Calculated properties

Cs₂MgTe₂(130) surface in Ibam by r²SCAN -> surface energy 0.16 J m-2
AuCaInTl in Pmma by r²SCAN -> net magnetic moment μ 0.00 Bohr magnetons per atom